With r²SCAN+rVV10, we obtain for monoclinic C10H10Cl2N2 (space group C2/c, No. 15) a Bader volume averaged over C sites of 10.2 Å^3, a Bader volume averaged over H sites of 4.7 Å^3, a Bader volume averaged over N sites of 12.7 Å^3 and a Bader volume averaged over Cl sites of 32.8 Å^3. With r2SCAN, we obtain for rhombohedral Ir2Pd3 (space group R-3m, No. 166) a Bader volume averaged over Ir sites of 14.6 Å^3 and a Bader volume averaged over Pd sites of 14.5 Å^3. With r2SCAN, we obtain for monoclinic ordered Sr2NBr0.5Cl0.5 (space group P2/m, No. 10) a Bader volume averaged over Sr sites of 19.1 Å^3, a Bader volume averaged over N sites of 22.9 Å^3, a Bader volume averaged over Br sites of 35.8 Å^3 and a Bader volume averaged over Cl sites of 32.4 Å^3. Calculations on monoclinic LaYO2Se (space group P21/m, No. 11) with r2SCAN yield a Bader volume averaged over La sites of 20.2 Å^3, a Bader volume averaged over Y sites of 14.2 Å^3, a Bader volume averaged over O sites of 14.3 Å^3 and a Bader volume averaged over Se sites of 38.8 Å^3. With r²SCAN+rVV10, we obtain for monoclinic Tl2Zr2S5 (space group C2/c, No. 15) a Bader volume averaged over Tl sites of 29.2 Å^3, a Bader volume averaged over Zr sites of 13.8 Å^3 and a Bader volume averaged over S sites of 29.6 Å^3. With r2SCAN, we obtain for orthorhombic CdAmTiSbO7 (space group Imma, No. 74) a Bader volume averaged over Cd sites of 14.4 Å^3, a Bader volume averaged over Am sites of 17.2 Å^3, a Bader volume averaged over Ti sites of 6.8 Å^3, a Bader volume averaged over Sb sites of 8.8 Å^3 and a Bader volume averaged over O sites of 12.7 Å^3. With r2SCAN, we obtain for KNbSi2O7 (space group P4bm) a Bader volume averaged over K sites of 19.0 Å^3, a Bader volume averaged over Nb sites of 9.2 Å^3, a Bader volume averaged over Si sites of 2.7 Å^3 and a Bader volume averaged over O sites of 16.9 Å^3. Calculations on monoclinic Gd3Si2S8Cl (space group C2/c, No. 15) with r2SCAN yield a Bader volume averaged over Gd sites of 16.9 Å^3, a Bader volume averaged over Si sites of 5.3 Å^3, a Bader volume averaged over S sites of 27.4 Å^3 and a Bader volume averaged over Cl sites of 31.8 Å^3. With r2SCAN, we obtain for trigonal PdIrTeO6 (space group P-31c, No. 163) a Bader volume averaged over Pd sites of 14.4 Å^3, a Bader volume averaged over Ir sites of 12.2 Å^3, a Bader volume averaged over Te sites of 9.2 Å^3 and a Bader volume averaged over O sites of 11.6 Å^3. Calculations on orthorhombic CaLaNi2Pt6B2 (space group Cmmm, No. 65) with r2SCAN yield a Bader volume averaged over Ca sites of 13.8 Å^3, a Bader volume averaged over La sites of 18.5 Å^3, a Bader volume averaged over Ni sites of 13.4 Å^3, a Bader volume averaged over Pt sites of 19.4 Å^3 and a Bader volume averaged over B sites of 6.5 Å^3. With r2SCAN, we obtain for tetragonal Ti2FeIr2CuAl2 (space group P-4m2, No. 115) a Bader volume averaged over Ti sites of 9.0 Å^3, a Bader volume averaged over Fe sites of 14.1 Å^3, a Bader volume averaged over Ir sites of 25.8 Å^3, a Bader volume averaged over Cu sites of 14.0 Å^3 and a Bader volume averaged over Al sites of 5.9 Å^3. Calculations on orthorhombic LaYCuSi3 (space group Fmmm, No. 69) with r2SCAN yield a Bader volume averaged over La sites of 21.7 Å^3, a Bader volume averaged over Y sites of 16.5 Å^3, a Bader volume averaged over Cu sites of 18.0 Å^3 and a Bader volume averaged over Si sites of 21.4 Å^3. With r²SCAN+U, we obtain for rhombohedral Cu3FeCmTi3O12 (space group R-3, No. 148) a Bader volume averaged over Cu sites of 9.8 Å^3, a Bader volume averaged over Fe sites of 7.3 Å^3, a mean atomic basin volume of curium from Bader analysis of 15.1 Å^3, a Bader volume averaged over Ti sites of 6.7 Å^3 and a Bader volume averaged over O sites of 11.2 Å^3. Calculations on cubic Ti6PtBi (space group Pm-3, No. 200) with r2SCAN yield a Bader volume averaged over Ti sites of 13.2 Å^3, a Bader volume averaged over Pt sites of 29.0 Å^3 and a Bader volume averaged over Bi sites of 28.2 Å^3. Calculations on monoclinic NbTeBr3 (space group P2/c, No. 13) with r²SCAN+rVV10 yield a Bader volume averaged over Nb sites of 13.6 Å^3, a Bader volume averaged over Te sites of 35.7 Å^3 and a Bader volume averaged over Br sites of 32.9 Å^3. With r2SCAN, we obtain for tetragonal SrCaMg (space group I4mm, No. 107) a Bader volume averaged over Sr sites of 29.1 Å^3, a Bader volume averaged over Ca sites of 30.0 Å^3 and a Bader volume averaged over Mg sites of 58.9 Å^3. With r2SCAN, we obtain for Tutton salt K2Mg(SeO4)2·6H2O a Bader volume averaged over K sites of 21.2 Å^3, a Bader volume averaged over Mg sites of 4.6 Å^3, a Bader volume averaged over H sites of 1.7 Å^3, a Bader volume averaged over Se sites of 8.7 Å^3 and a Bader volume averaged over O sites of 18.2 Å^3. With r2SCAN, we obtain for tetragonal ordered Cd0.5Zn0.5S2C2N2 (space group I-4, No. 82) a Bader volume averaged over Cd sites of 19.8 Å^3, a Bader volume averaged over Zn sites of 11.2 Å^3, a Bader volume averaged over C sites of 11.5 Å^3, a Bader volume averaged over N sites of 20.4 Å^3 and a Bader volume averaged over S sites of 30.1 Å^3. Calculations on tetragonal Sc4C2ON (space group I-4m2, No. 119) with r2SCAN yield a Bader volume averaged over Sc sites of 9.0 Å^3, a Bader volume averaged over C sites of 16.1 Å^3, a Bader volume averaged over O sites of 12.7 Å^3 and a Bader volume averaged over N sites of 14.4 Å^3. Calculations on tetragonal LiCa2FeN2 (space group P42/mnm, No. 136) with r2SCAN yield a Bader volume averaged over Li sites of 3.7 Å^3, a Bader volume averaged over Ca sites of 13.6 Å^3, a Bader volume averaged over Fe sites of 23.9 Å^3 and a Bader volume averaged over N sites of 19.7 Å^3. Calculations on monoclinic Ni3Mn3Te2O16 (space group Cm, No. 8) with r²SCAN+U yield a Bader volume averaged over Ni sites of 8.0 Å^3, a Bader volume averaged over Mn sites of 6.7 Å^3, a Bader volume averaged over Te sites of 8.8 Å^3 and a Bader volume averaged over O sites of 12.5 Å^3. Calculations on tetragonal MgPd5S (space group P4/mmm, No. 123) with r2SCAN yield a Bader volume averaged over Mg sites of 5.4 Å^3, a Bader volume averaged over Pd sites of 17.5 Å^3 and a Bader volume averaged over S sites of 13.7 Å^3. With r²SCAN+rVV10, we obtain for wurtzite indium monoarsenide a Bader volume averaged over In sites of 23.4 Å^3 and a Bader volume averaged over As sites of 32.9 Å^3. Calculations on monoclinic Tb4Mg3Co2 (space group P2/m, No. 10) with r2SCAN yield a Bader volume averaged over Tb sites of 23.3 Å^3, a Bader volume averaged over Mg sites of 23.4 Å^3 and a Bader volume averaged over Co sites of 26.9 Å^3. With r²SCAN+rVV10, we obtain for orthorhombic Ag3BiTe4 (space group Pmn21, No. 31) a Bader volume averaged over Ag sites of 25.1 Å^3, a Bader volume averaged over Bi sites of 32.8 Å^3 and a Bader volume averaged over Te sites of 39.5 Å^3. With r2SCAN, we obtain for orthorhombic MoPt2Ge2Si (space group Pmc21, No. 26) a Bader volume averaged over Mo sites of 14.8 Å^3, a Bader volume averaged over Pt sites of 19.1 Å^3, a Bader volume averaged over Ge sites of 13.9 Å^3 and a Bader volume averaged over Si sites of 12.4 Å^3. Calculations on La2Sc2CSb2 (space group I4/mmm) with r2SCAN yield a Bader volume averaged over La sites of 25.3 Å^3, a Bader volume averaged over Sc sites of 11.4 Å^3, a Bader volume averaged over C sites of 17.8 Å^3 and a Bader volume averaged over Sb sites of 41.6 Å^3. With r2SCAN, we obtain for tetragonal Li4RhPdCd2 (space group P-4m2, No. 115) a Bader volume averaged over Li sites of 3.6 Å^3, a Bader volume averaged over Rh sites of 30.0 Å^3, a Bader volume averaged over Pd sites of 29.6 Å^3 and a Bader volume averaged over Cd sites of 25.4 Å^3. With r²SCAN+rVV10, we obtain for C14H13N5O5 (space group P-1) a Bader volume averaged over C sites of 9.1 Å^3, a Bader volume averaged over H sites of 5.9 Å^3, a Bader volume averaged over O sites of 17.3 Å^3 and a Bader volume averaged over N sites of 11.8 Å^3. Calculations on monoclinic Sc2Rh4Ga3 (space group C2/m, No. 12) with r2SCAN yield a Bader volume averaged over Sc sites of 9.6 Å^3, a Bader volume averaged over Rh sites of 18.8 Å^3 and a Bader volume averaged over Ga sites of 13.9 Å^3. Calculations on orthorhombic Y2GaSb (space group Cmcm, No. 63) with r²SCAN+rVV10 yield a Bader volume averaged over Y sites of 17.4 Å^3, a Bader volume averaged over Ga sites of 31.1 Å^3 and a Bader volume averaged over Sb sites of 41.5 Å^3. Calculations on tetragonal Pt12ZnSn3 (space group P4/mmm, No. 123) with r2SCAN yield a Bader volume averaged over Pt sites of 17.0 Å^3, a Bader volume averaged over Zn sites of 9.9 Å^3 and a Bader volume averaged over Sn sites of 13.4 Å^3.